Within r2SCAN meta-GGA, Ta substitution for Si at the (114)[11̄0] symmetric tilt GB in C11b-type WSi₂ (0.82 nm² per solute atom) (remark: not checked against measurements) is found to have a segregation energy from a substitutional site in bulk WSi2 (negative if bound) (most stable site) of -2.12 eV.
an Cu atom replacing Si at the coincident-lattice interface between tetragonal WSi₂(110) and the Si-terminated (111) face of 3C-SiC (one solute atom per 0.71 nm², with SiC strained -1.7% and -2.5% to fit a 4:9 surface-cell match at 0.2° rotation) was studied in GGA-PBEsol (remark: not checked against measurements; an idealized interface, with no sites tried inside the SiC), where its segregation energy from a substitutional site in bulk WSi2 (negative if bound) (most stable site) equals 0.17 eV.